[rev-vdW-DF2] monolayer H-MoTe2 on a polar monolayer of α-In2Se3-type Ga2S3, 1×1 on 1×1 cells, the polar layer strained to fit, the polar layer's dipole away from H-MoTe2, which lies on its sixfold side (remark: not checked against measurements): valence band edge of H-MoTe2 relative to the vacuum below the polar layer = -3.892 eV, conduction band offset (H-MoTe2's edge minus the polar layer's) = 0.896 eV, conduction band edge of H-MoTe2 relative to the vacuum below the polar layer = -2.726 eV
[optB86b-vdW] monolayer H-MoTe2 on a polar monolayer of α-In2Se3, 2×2 on √3×√3 cells, rotated by 30°, the polar layer strained to fit, the polar layer's dipole away from H-MoTe2, which lies on its sixfold side (remark: not checked against measurements; rough, as the gap is nearly or fully closed): valence band edge of H-MoTe2 relative to the vacuum below the polar layer = -4.400 eV, conduction band offset (H-MoTe2's edge minus the polar layer's) = 1.186 eV, conduction band edge of H-MoTe2 relative to the vacuum below the polar layer = -3.239 eV